[MACE-MPA-0 (machine-learned potential)] Ti2NbAl5 [Pmm2], neutral Al vacancy (site 5 of 5), under -3% of biaxial strain in the (100) plane ({100} on the underlying tetragonal axes), 32-atom cell, from the pure elements: E_f = 2.1 eV
[PET-MAD-S 1.6 (machine-learned potential)] ReSTe [F-43m], (001) surface, 15.0 Å film: surface formation energy = 0.6 J m⁻²
[HSEsol] sulvanite-type Cu3TaSe4: calculated largest eigenvalue gap in the neighborhood of the Fermi level = 2.436 eV, calculated highest occupied to lowest unoccupied eigenvalue gap = 2.436 eV [measured: band gap = 2.35 eV (sulvanite)]
[PBE+D3(BJ)] WMoTe4 [Pmn2_1], two-dimensional crystal, 2L: cleaving energy = 0.6 J m⁻²